compound; system; theory; remark; IR intensity per cell from the dynamic dipole normal to the surface [km/mol]
amorphous SiO2 with 4.1 OH per nm²; "band of the umbrella of CH3 bonded to C (mixed with the wag of CH2 bonded to C and O; 2 modes per cell) at the reacting site after the step O-H* + SiMe3(OEt) → O-SiMe2(OEt)* + CH4, 1.5 nm² cell"; PBEsol; "not checked against measurements; one small patch, and a learned potential made the glass; the product may have lower forms"; 1.7